Computed values

Within RPBE//rev-vdW-DF2, CH₂C(O)CHC(CH₂)O* on O-precovered Ru(0001), 3.9 O nm⁻² (A = 1.02 nm²) (remark: the same calculation in rev-vdW-DF2 missed its lab check on clean surfaces) is found to have a formation energy (against CH4(g), H2O(g) and H2(g)) of 6.90 eV and a change in adsorption energy from the clean surface (positive if weaker) of 0.58 eV.
Within TASK on r2SCAN geometries, SiGe (F-43m) at a substitutional Ga doping level of 2.2×10²⁰ cm⁻³ (Si-site dopant fraction x = 0.926%) (ordered alloy, neutral dopants in a periodic supercell, undoped r2SCAN lattice parameters, without SOC) (remark: not checked against measurements) is found to have a Fermi level below the valence band edge of 0.148 eV and a Fermi level below the conduction band edge of 1.226 eV.
Si(100)(2×1)-H (one H atop each dimer atom) with 1.7 F per nm² substituted for H (cell area 1.18 nm²) was studied in HSE06//r2SCAN+rVV10 (remark: r2SCAN+rVV10 missed its lab check on level shifts), where its highest occupied level of the slab's upper half (relative to vacuum) equals -5.85 eV and its lowest unoccupied level of the slab's upper half (relative to vacuum) equals -4.03 eV.
hexagonal CaCu₅ (P6/mmm, no. 191) (after r2SCAN structural relaxation) was studied in r2SCAN + Boltzmann transport with a constant relaxation time (remark: this method missed its lab check on Hall coefficients for a constant mean free path), where its ordinary weak-field Hall coefficient at 295 K (negative if electron-like) (field along a) equals -0.312 ×10⁻¹⁰ m³/C, its ordinary weak-field Hall coefficient at 295 K (negative if electron-like) (field along c) equals -2.45 ×10⁻¹⁰ m³/C and its ordinary weak-field Hall coefficient at 295 K (negative if electron-like) (averaged over directions) equals -1.03 ×10⁻¹⁰ m³/C.
Within ωB97X-D3(BJ), gaseous Ti(SiH3)4 (name: tetrakis(silyl)titanium) is found to have a Ti-Si distance (center to ligand) of 2.569 Å, a smallest Si-Ti-Si angle of 109 degrees and a largest Si-Ti-Si angle of 110 degrees.
Tricarbonyl(cycloheptatriene)molybdenum adsorbed on a full inhibitor layer of ethanol (bound by EtOH + OH* → C2H5O* + H2O; 5.4 per nm²) on amorphous Al₂O₃ with 7.2 OH per 100 Å² of surface (supercell area of 1.11 nm²) was studied in transition-state theory on optB88-vdW//r2SCAN+rVV10 (remark: not checked against measurements; one patch of a glass that a learned potential made; the slab has a lower form; with estimated vibrations), where its Arrhenius activation energy of molecular desorption (250 °C) equals 0.74 eV, its log10 of the rate constant of molecular desorption in s⁻¹ (150 °C) equals 9.1, its log10 of the rate constant of molecular desorption in s⁻¹ (250 °C) equals 10.8 and its log10 of the rate constant of molecular desorption in s⁻¹ (350 °C) equals 11.9.
Within PBEsol, tetragonal TlCu₄Se₃ (P4/mmm, no. 123) (after r2SCAN structural relaxation) is found to have a mean Fermi velocity of 3.71 ×10⁵ m/s.
Within HSE06 ΔSCF on r2SCAN+rVV10 geometries, a Cl atom (in Cl4Ta; bonded to Ta; accepting an H bond from O; one of 3 alike) of the adsorbed product of the step O-H* + TaCl5 → O-TaCl4* + HCl on hydroxylated α-cristobalite SiO₂(101) (single silanols, 4.9 OH/nm²) (at a coverage of 0.61/nm²) (remark: its lab check passed, but had no case like this; the product may have lower forms) is found to have a core-level Cl 2p3/2 binding energy (from the vacuum level of the adsorbate-free surface, calibrated to one measured line) of 204.79 eV.
cubic zinc-blende AlN with 25% of the cations substituted by Ca and 25% by Hf (fully relaxed, single Al₂₄Ca₁₂Hf₁₂N₄₈ SQS) was studied in HSE06 on r2SCAN+rVV10 geometries (remark: this method missed its lab check), where its computed band gap (counting any defect levels) equals 2.36 eV.
Within r2SCAN ΔSCF on r2SCAN+rVV10 geometries, a B atom (in B2H4; bonded to 2 H and B, and to O and Ir of the surface) of reacted B2H6 (split into B2H4 (on Ir and O) and 2 × H (on Ir)) on Ir(111), with a quarter layer of O in fcc hollows (2×2) (coverage 0.98 per nm²) (remark: its lab check passed, but had no case like this; other products may be lower) is found to have a core-level B 1s binding energy (from the Fermi level, calibrated to one measured line) of 189.86 eV.
Within RPBE-D3//r2SCAN+rVV10, atomic N on NH₂/NH₃-covered AlN(0001) (NH₂ on 75% and NH₃ on 25% of top Al atoms) (surface coverage 1.00 /nm²) (remark: not checked against measurements; the slab has an unscreened polarization field; at best metastable, as a reacted form is lower in r2SCAN+rVV10) is found to have an adsorption energy (negative if bound) of -1.17 eV and an adsorption energy (against half a free N2 molecule) of 3.88 eV.
Within ωB97M-V//ωB97X-D3(BJ), the gas-phase dissociative ionization e⁻ + TaCl3(NMe2) → TaCl3 + NMe2⁺ + 2 e⁻ (remark: not checked against measurements; a ground state's spin is unsure; spin-contaminated; the ion is taken intact, though it has a lower isomer) is found to have a thermochemical threshold energy at 0 K of 12.52 eV.